Computed values

When VCdI4 (C2/m) is calculated with TASK, the highest spin moment of any atom is 2.826 μ_B.
When Ir2ZnAl (P4_2/mmc) is calculated with r2SCAN meta-GGA, the crystal density is 14.67 g/cm^3, the mean nearest-neighbour distance is 2.589 Å, the lattice parameter a is 6.002 Å and the c-axis length is 5.993 Å.